Simulation summary

crystal & case & method & lowest Wiberg bond order from W to F & highest Wiberg bond order from W to F & lowest Wiberg bond order from W to oxo & highest Wiberg bond order from W to oxo & Wiberg bond order from W to hydroxide \\
\hline
aqueous [WO₂F₃(OH)]³⁻ ion & distorted octahedral, doublet & ωB97M-V/SMD//B3LYP-D4 with no outer waters & 0.34 & 0.41 & 1.30 & 1.41 & 0.59 \\